DFT results

| compound | case | theory | remark | difference between the polarities in the two interfaces' mean electron barrier (polarized up minus down) [eV] |
|---|---|---|---|---|
| parallel-plate capacitor of wurtzite-type Al0.67Sc0.33N(0001) with both Mo(110) plates grounded | 8 cation planes thick, ordered alloy with zigzag chains of the rarer cation, bcc Mo strained to fit the film, single domain, with Ti in place of the metal of the electrode's first plane at its top interface | TASK on r²SCAN+rVV10 geometries | not checked against measurements; an interface reacted | 0.01 |
| ferroelectric o-phase (Pca21) Hf0.5Zr0.5O2 (111) layer between two grounded Ru (0001) contacts | 6 cation planes thick, ordered alloy, hcp Ru strained to fit the film, abrupt single-domain model, polarization counted from cubic fluorite, with Mo in place of all the outermost cations and 1 O added for each outermost cation at its top interface | r²SCAN+rVV10 | not checked against measurements; rough, as the potential in the film isn't linear | -0.14 |